DFT results

When Y2ZnS4 [Fd-3m] is calculated with PET-OMat-S+D3(BJ) (machine-learned potential), the volume is 23.1 Å³ per atom. When the (100) surface plane of LaIrGe3 [I4mm, no. 107] (thickness t = 6.7 Å) is calculated with rev-vdW-DF2, the work function is 4.12 eV. We ran LDA on Ga2AlP3 [P3m1, no. 156] and found that its lattice constant a is 3.827 Å, its lattice constant c is 9.372 Å, its density is 3.622 g/cm³, its mean distance to the nearest neighbour is 2.340 Å and its shortest distance between two atoms is 2.335 Å. When Ba2SrSn3O9 [P-3m1] is calculated with LDA (remark: doubtful), the hole mass (harmonic mean over directions) is 0.955 m_e. When the (11-20) surface plane of ZnSiN2 [R3m, no. 160] (thickness t = 6.1 Å) is calculated with HSE06@PBE, the ionization potential is 6.65 eV. We ran LDA on the (11-20) surface plane of Cs2O [R-3m, no. 166] (thickness t = 8.5 Å) and found that its ionization potential is 1.87 eV. We ran r2SCAN on the (100) surface plane of TiGeSi [Fdd2, no. 43] (thickness t = 6.1 Å) and found that its density of states within about 0.4 eV of the Fermi level is 0.676 states/eV per atom. When a sheet of InGaS2 [R3m] (1 layer) is calculated with PBE0@PBE (remark: doubtful), the electron affinity is 3.57 eV.